DFT-HSE06 gives LiAuH2 (R-3m) a formation energy per atom of -0.25 eV per atom. DFT-PBEsol gives Sn2Si2Ge (Cm) a formation energy per atom of 0.09 eV per atom. optB88-vdW predicts that Sc3Bi2Se (Immm) has a formation energy per atom of -1.05 eV per atom. DFT-PBEsol gives GaAl2P3 (Pmn21) a formation energy per atom of -0.52 eV per atom. r2SCAN+rVV10 predicts that PtNO2F6 (Cmmm) has a formation energy per atom of -1.11 eV per atom. rev-vdW-DF2 gives LiScNiSi (F-43m) a formation energy per atom of -0.66 eV per atom. DFT-r2SCAN predicts that Mg5In (P-62m) has a formation energy per atom of -0.05 eV per atom. DFT-r2SCAN predicts that BaThF6 (Fm-3m) has a formation energy per atom of -4.24 eV per atom. DFT-r2SCAN gives CsRbLi2Se2 (P4mm) a formation energy per atom of -1.39 eV per atom. PET-MAD-S 1.6 (machine-learned potential) predicts that In2Al2As3P (R3m) has a formation energy per atom of -0.48 eV per atom. rev-vdW-DF2 predicts that CsLiHfBr4Cl2 (C2) has a formation energy per atom of -1.93 eV per atom. DFT-HSE06 gives CsNaHgS2 (I-4m2) a formation energy per atom of -0.88 eV per atom.